Calculated properties

Within r2SCAN, SLAO [#107] is found to have a bulk modulus B of 161 GPa.

K2Ba2Fe3Ru5As4P4 [#35] was studied in PBEsol, where its bulk modulus B equals 62 GPa.

Within r2SCAN, Mn6SiB2 [#174] is found to have a bulk modulus B of 167 GPa.

Within PBEsol, Ti15MnC13 [#160] is found to have a bulk modulus B of 205 GPa.

Tl2MgO4 [Fd-3m] was studied in r2SCAN, where its bulk modulus B equals 126 GPa.

Within r²SCAN+rVV10, CdBeSe2 [#33] is found to have a bulk modulus B of 66 GPa.

MnAlSi [#123] was studied in r2SCAN, where its bulk modulus B equals 190 GPa.

Within r²SCAN+U, Zn6FeGaO9 [P63/mmc] is found to have a bulk modulus B of 164 GPa.